Computed values

1. LaY₃Ag₂ [P4/mmm]: hybrid DFT (HSE06) computed electronic band gap 0.0 eV